DFT results

- N dangling bond (backed by two Si) with S in place of the N near the interface of Si3N4 on Si(001), distance from interface 2 into the amorphous Si3N4: 0.6 Å: HISS (remark: one site in one model; not checked against measurements) passivation reaction energy (negative if exothermic) exchanging atoms with orthorhombic S8 and N2 molecules (Fermi level at mid-gap of Si) 0.87 eV
- an N dangling bond (backed by three Ga) with S in place of the N near the interface of SiO2 on the polar faces of GaN, 1.0 Å into the GaN from interface 2, the N face, (000-1), of GaN against SiO2: r2SCAN meta-GGA (remark: one site in one model; not checked against measurements) passivation reaction energy (negative if exothermic) exchanging atoms with orthorhombic S8 and N2 molecules (Fermi level at mid-gap of GaN) -1.41 eV